Simulation summary

diamond cubic Si (space group Fd-3m), substitutional germanium atom paired with a hydrogen interstitial, trigonal C_3v center, charge q = -1 by RPBE at r2SCAN's lattice -> bond length H-Si (at the defect, 64-site cell, one k-point) 1.647 Å